Calculated properties

Calculations on an In atom (bonded to 6 O at 2.09 to 2.30 Å) in amorphous phase of In-Ga-Zn-O with 4:1:1 cation stoichiometry (defect-free quenched configuration #5) with r2SCAN with semicore states (remark: such values missed their lab check, which had only other elements; a learned potential made the glass; the sign means little, as η is near 1) yield a quadrupole coupling C_Q of ¹¹⁵In of 182 MHz.
Calculations on an In atom (bonded to 5 O; 2.99 Å from the defect) at interstitial H (charge +1; as a hydroxyl; nearest metals Zn at 2.3 Å, In at 2.6 Å, In at 2.7 Å, In at 2.8 Å and In at 3.0 Å) in a-InZnO (In:Zn = 2:1) with LAK on r2SCAN geometries (remark: such values missed their lab check, which had only other elements; a learned potential made the glass) yield a quadrupole coupling C_Q of ¹¹⁵In of -154 MHz.
With r2SCAN with semicore states, we obtain for an In atom (bonded to 5 O at 2.10 to 2.20 Å) in amorphous In$_2$O$_3$ (defect-free quenched configuration #7) (remark: such values missed their lab check, which had only other elements; a learned potential made the glass) a quadrupole coupling C_Q of ¹¹⁵In of 162 MHz.
With r2SCAN, we obtain for an In atom (with a share of the trapped electrons; neighbours O at 2.15, 2.17, 2.19 and 2.44 Å; H at 1.89 Å; nearest metal Ga at 2.66 Å; 1.74 Å from the defect) at an O vacancy holding one H (charge -1; as H on metal; the missing O was bonded to 1 In and 2 Ga; nearest metals Ga at 1.6 Å, In at 1.7 Å, Ga at 2.2 Å, Ga at 3.3 Å and In at 3.4 Å) in amorphous In-Ga oxide (In:Ga = 1:5) (remark: such values missed their lab check, which had only other elements; a learned potential made the glass; metals trap two of the electrons, and in HSE06 such forms are almost never as stable as charge +1; includes a lasting rearrangement of the glass) a quadrupole coupling C_Q of ¹¹⁵In of -112 MHz and a field-gradient asymmetry η of 0.88.
With HSE06 on r2SCAN geometries, we obtain for an In atom (bonded to 5 O; to 6 O without the defect; 2.34 Å from the defect) at an O vacancy (charge 0; the missing O was bonded to 2 In and 1 Ga; nearest metals Ga at 1.5 Å, In at 1.8 Å, In at 2.3 Å, Ga at 3.4 Å and Ga at 3.4 Å) in amorphous In-Ga oxide (In:Ga = 1:2) (remark: such values missed their lab check, which had only other elements; a learned potential made the glass) a quadrupole coupling C_Q of ¹¹⁵In of 364 MHz.
With r2SCAN, we obtain for an In atom (bonded to 5 O; 3.47 Å from the defect) at interstitial H (charge -1; as H on metal; nearest metals Zn at 1.6 Å, In at 2.0 Å, In at 3.3 Å, In at 3.3 Å and Zn at 3.4 Å) in amorphous phase of In-Ga-Zn-O with 5:1:6 cation stoichiometry (remark: such values missed their lab check, which had only other elements; a learned potential made the glass; usually not the lowest form at this charge) a quadrupole coupling C_Q of ¹¹⁵In of 248 MHz and a field-gradient asymmetry η of 0.53.
With LAK on r2SCAN geometries, we obtain for an In atom (bonded to 6 O; 3.71 Å from the defect) at an O vacancy holding one H (charge +1; as H on metal; the missing O was bonded to 2 In and 2 Zn; nearest metals Zn at 1.7 Å, Zn at 1.8 Å, In at 2.5 Å, In at 2.7 Å and Zn at 3.6 Å) in amorphous phase of In-Ga-Zn-O with 3:1:1 cation stoichiometry (remark: such values missed their lab check, which had only other elements; a learned potential made the glass) a quadrupole coupling C_Q of ¹¹⁵In of 169 MHz.
With HSE06 on r2SCAN geometries, we obtain for an In atom (neighbours O at 2.06, 2.07, 2.24, 2.25 and 2.42 Å; H at 1.95 Å; nearest metal In at 3.12 Å; 1.95 Å from the defect) at an O vacancy holding two H (charge +2; as one H on metal and a hydroxyl; the missing O was bonded to 2 In and 2 Zn; nearest metals In at 2.1 Å, In at 2.2 Å, Zn at 2.6 Å, Zn at 3.1 Å and Zn at 3.2 Å) in amorphous phase of In-Ga-Zn-O with 2:1:3 cation stoichiometry (remark: such values missed their lab check, which had only other elements; a learned potential made the glass) a quadrupole coupling C_Q of ¹¹⁵In of 291 MHz and a field-gradient asymmetry η of 0.25.